Crystal	Space group	System	Method	Remark	Result
hexagonal KScO2	P63/mmc	-	DFT (PBEsol)	-	ΔH_f -2.9 eV atom⁻¹
tetragonal Zn2SnGeN4	I-4	-	AK13	-	harmonic mean of the directional hole effective masses 0.620 m0
Ga3As3Te4Se2	P-1	-	DFT-LDA	-	V/N 24 Å³ per atom
cubic RuPdSi2	Fm-3m	-	DFT (PBEsol)	-	V/N 13 Å³ per atom
orthorhombic PdPtTe2	Pmmm	-	PET-OMat-S (machine-learned potential)	-	ΔH_f -0.3 eV atom⁻¹
Mg2CdZnTe4	Cm	+1.5% uniaxial strain along [010]	DD-RSH-CAM	-	calculated smallest valence-to-conduction band gap at the same k-point 2.695 eV
SrYAl4	I-4m2	-	r2SCAN+SOC	-	V/N 25 Å³ per atom
orthorhombic BeZnTe2	Pmn21	-	HSE06 hybrid DFT	-	calculated smallest valence-to-conduction band gap at the same k-point 2.677 eV; harmonic mean of the directional hole effective masses 0.312 m0
rhombohedral HfSnPtSe6	R3	(0001) plane strained biaxially by +1.2%	r2SCAN+D3(BJ)	-	unit-cell parameter a 6.552 angstrom; lattice parameter c 18.25 angstrom; theoretical density 7.093 g/cm³; mean nearest-neighbour (NN) spacing 2.573 angstrom; shortest bond length from Pt to its first coordination sphere 2.535 angstrom; maximum first-shell Pt–neighbour separation r_max 2.536 angstrom
monoclinic AlGaV2O8	Cm	-	DFT (PBEsol)	without LO-TO splitting	ω_max(Γ) 953 cm-1
TiSi2C3	P3m1	at 5 GPa	DFT (PBEsol)	-	calculated smallest valence-to-conduction band gap at the same k-point 1.225 eV
trigonal Ir2Cd3	P-3m1	-	r2SCAN meta-GGA	-	density of states N(E) averaged over approximately E_F ± 0.2 eV 0.632 states/eV per atom